Computed values

| Formula | Space group | Method | Atomic volume [Å^3/atom] |
|---|---|---|---|
| La2Pd4AuSn3 | P-4m2 | r²SCAN | 22.4 |
| La2AgPtO6 | C2/m | r²SCAN | 13.8 |
| NiCo₂Mo | I4/mmm | r²SCAN | 12.0 |
| La2PtGe3 | Pmm2 | r²SCAN | 23.3 |
| GaAg₃Y₄ | R3̄m | r²SCAN | 23.6 |
| Tm2Ni12P7 | P-6 | r²SCAN | 12.0 |
| MnRb₆Te₄ | P6₃mc | r2SCAN+rVV10 | 43.1 |
| OsLaO₅ | C2/c | r²SCAN | 15.3 |